{"compound": "SrCaTe4", "space_group": "P4/nbm", "system": "(100) surface, 6.8 Å film", "method": "sX-LDA", "theoretical bandgap [eV]": 1.64}
{"compound": "wurtzite CdO", "space_group": "P63mc", "system": "(11-20) surface, 9.1 Å film", "method": "HSEsol", "theoretical bandgap [eV]": 1.70, "observed": "bulk CdO (Fm-3m): optical gap = 2.1 eV (mostly optical gaps, may exceed electronic gap)"}